{"compound": "an SnS-type monolayer of Sn2SSe (Sn and S above, Sn and Se below)", "system": "in a form with no polar shift, on the polar form's lattice", "method": "LDA", "remark": "not checked against measurements", "total energy with respect to the polar structure [meV per 4-atom cell]": 11.48}
{"compound": "In-Ga-O in the amorphous phase (In:Ga at. ratio 3:1)", "system": "O atom (bonded to 3 In and 1 Ga; 3.40 Å from the defect) at interstitial H (charge +1; as a hydroxyl; nearest metals In at 2.5 Å, In at 2.7 Å, In at 2.9 Å, In at 3.2 Å and In at 3.3 Å)", "method": "HSE06 on r²SCAN geometries", "remark": "such values missed their lab check; a learned potential made the glass", "¹⁷O QCC (C_Q) [MHz]": 3.62}
{"compound": "Ru", "space_group": "P6_3/mmc", "system": "ordered alloy with Cd on 1 of 16 Ru sites, charge-neutral Ru15Cd cell with P-6m2 symmetry, under [0001] uniaxial tensile stress, remaining stresses zero", "method": "RPBE", "remark": "not checked against measurements; earlier instabilities weren't tested; the pure host has one before its peak", "theoretical tensile strength, taken at the first true-stress peak [GPa]": 26.8, "engineering strain corresponding to the ideal tensile strength [%]": 15, "relative change in ideal tensile strength (ITS) compared with the undoped material [%]": -32.6}
{"compound": "β-Si3N4(0001) with 6.0 NH2 and 6.0 NH per nm²", "system": "etch step (*N)2(*NH)SiBr + HF(g) → (*N)2(*NH)SiF + HBr(g) (HF replacing Br), 1.50 nm² cell", "method": "HSE06-D3(BJ)//r²SCAN+rVV10", "remark": "not checked against measurements", "pre-reaction adsorption energy (negative = favorable) [eV]": -0.76}
{"compound": "GaAs", "system": "nitrogen substituting for arsenic paired with tellurium substituting for arsenic, charge +1, Cs symmetry, local vibrational mode: the highest of 3, mainly a stretch of Ga-N", "method": "RPBE at r²SCAN's lattice", "harmonic mode frequency ω (64-site supercell, Brillouin zone sampled at one point) [cm-1]": 480}
{"compound": "hydroxylated monoclinic HfO2 (001) facet with 7.6 μ-OH groups per nm²", "system": "O atom (bonded to C, and to 2 Hf of the surface; accepting an H bond from O) of intact adsorbed CO2, coverage = 0.95/nm2", "method": "HSE06 ΔSCF on r²SCAN+rVV10 geometries", "remark": "not checked against measurements; a bond of the surface opens", "O 1s XPS chemical shift referenced to the O atom bonded to C in the free CO2 molecule [eV]": -4.56}
{"compound": "MgO", "system": "aluminum substituting for magnesium paired with boron substituting for magnesium, ground-state configuration in each charge state", "method": "r2SCAN", "remark": "not checked against measurements", "trace of the relaxation volume tensor for q = +2, E_F at the VBM [Å3]": 0.1, "Ω_rel for q = +2 with E_F at the conduction-band minimum [Å3]": 19.7, "(dE_f/dε_∥)_min over orientations, (001) biaxial strain, tension positive, q = +2, E_F = E_VBM [meV/%]": -7, "biaxial strain coefficient of the defect formation energy ((001) plane, tensile positive), highest value over all orientations, charge state +2, Fermi energy at the valence-band edge [meV/%]": 11, "strain sensitivity of the defect formation energy under [110] uniaxial tensile stress, signed minimum over orientations (q = +2, Fermi level at VBM) [meV/%]": -29, "max ∂E_form/∂ε for [110] uniaxial stress, tension positive, maximum taken over orientations, charge state q = +2, ε_F = VBM [meV/%]": 39}
{"compound": "cubic BN", "space_group": "F-43m", "system": "carbon substituting for boron paired with an interstitial hydrogen atom, charge -1, spin 1/2, about Cs symmetry, nucleus: N with 3 B at 1.48 to 1.49 Å, 1.96 Å from the atom with the most spin", "method": "DD-PBE0 on HSE06 geometries", "remark": "this charge is never the stable one", "¹⁴N Fermi contact hyperfine constant [MHz]": 79.5, "axial part b of the ¹⁴N hyperfine interaction (A∥ = a_iso + 2b) [MHz]": 14.6, "¹⁴N nuclear quadrupole coupling constant [MHz]": -1.92, "atomic spin population (Voronoi partitioning) [electrons]": 0.255}
{"compound": "wurtzite AlN", "space_group": "P63mc", "system": "S on N's site next to Ti on Al's site, charge 0, spin 1, about C3v symmetry, nucleus: Al with 4 N at 1.89 to 1.93 Å, 4.35 Å from the atom with the most spin", "method": "DD-PBE0 on HSE06 geometries", "²⁷Al C_Q [MHz]": 3.56, "atomic spin population (Voronoi partitioning) [electrons]": 0.004}
{"compound": "reaction Al(C2H5)2Br* → Al(C2H5)Br* + C2H5* on Al-terminated D0₂₃-ZrAl3(110)", "method": "harmonic transition-state theory on optB88-vdW//rev-vdW-DF2", "remark": "the same calculation in rev-vdW-DF2 missed its lab check on barriers; no saddle, as the path falls straight to the products", "decadic logarithm of the forward rate coefficient in s⁻¹ at 200 °C": 11.9, "decadic logarithm of the forward rate coefficient in s⁻¹ at 300 °C": 11.9, "decadic logarithm of the forward rate coefficient in s⁻¹ at 400 °C": 12.0, "log10 k_b (s⁻¹ per site, unit coverages) at 300 °C": 10.3, "log10 of the reaction probability per gas-surface collision at 300 °C": 0.0}
{"compound": "As dangling-bond site (back-bonded to one As, one Ga and one In) with the As replaced by Se, near the Al2O3/As-terminated In0.5Ga0.5As(001) interface", "system": "1.3 Å inside In0.5Ga0.5As from interface 2, where its bottom As-terminated (001) surface meets Al2O3", "method": "r2SCAN", "remark": "one site in one model; one charge is only metastable; the same calculation in HSE06 missed its lab check", "thermodynamic charge-state transition energy (0/-1) from the valence band top of In0.5Ga0.5As [eV]": 0.60, "thermodynamic charge-state transition energy (0/-2) from the valence band top of In0.5Ga0.5As [eV]": 0.55, "thermodynamic charge-state transition energy (-1/-2) from the valence band top of In0.5Ga0.5As [eV]": 0.49}
{"compound": "monoclinic ZrO2", "system": "strontium substituting for zirconium paired with tantalum substituting for zirconium, charge -2, spin 1/2, about C1 symmetry, nucleus: Sr with 7 O at 2.29 to 2.48 Å, part of the defect, 3.36 Å from the atom with the most spin", "method": "HSE06", "⁸⁷Sr quadrupolar coupling constant C_Q [MHz]": 41.3, "EFG asymmetry (V_xx − V_yy)/V_zz": 0.61, "atomic spin population (Voronoi partitioning) [electrons]": 0.000}
{"compound": "In-Ga-O in the amorphous phase (In:Ga at. ratio 2:1)", "system": "In atom (bonded to 5 O; to 6 O without the defect; 3.96 Å from the defect) at an O vacancy (charge +2; the missing O was bonded to 2 In and 1 Ga; nearest metals In at 2.2 Å, In at 2.2 Å, Ga at 2.9 Å, In at 3.1 Å and Ga at 3.2 Å)", "method": "r2SCAN", "remark": "not checked against measurements; a learned potential made the glass; without the cell's charged background, about 0.2 eV higher per unit of positive charge; with the core hole its sign may differ", "initial-state chemical shift of the In 1s binding energy from its mean in the defect-free film [eV]": -0.01, "ΔE_B(In 1s, initial state) with respect to the same site in the defect-free cell [eV]": 0.12}
{"compound": "gas-phase dissociative ionization e⁻ + BMe3(NHMe2) → BMe3⁺ + HNMe2 + 2 e⁻", "method": "r²SCAN-D4//ωB97X-D3(BJ)", "remark": "not checked against measurements", "0 K thermochemical threshold energy [eV]": 10.18}
{"compound": "surface obtained by adding 2.2 F atoms per nm² to bare Al(110)", "system": "recoil ejection of F from the surface, outermost F atom with 1 F-Al bond to the surface, recoil along the outward surface normal, 0.90 nm² cell, 0 K", "method": "RPBE on r²SCAN geometries", "remark": "the same calculation in r2SCAN missed its lab check on differences between elements' cohesive energies", "energy to remove a neutral F atom to infinity without relaxation [eV]": 5.21}
{"compound": "thermal ALD of platinum on the (111) surface of Pt from trimethyl(methylcyclopentadienyl)platinum(IV) and then O2", "system": "doses: 10 Pa for 2 s then 100 Pa for 10 s, with 5 s purges", "method": "a mean-field microkinetic model on optB88-vdW//rev-vdW-DF2 (worse than guessing on published processes)", "remark": "this model missed its lab check; the model has no sink for the precursor's carbon, so any that stays limits growth; no sign that the precursor is stable", "upper edge of the ALD window within the scanned range of 50 to 400 °C [°C]": 400}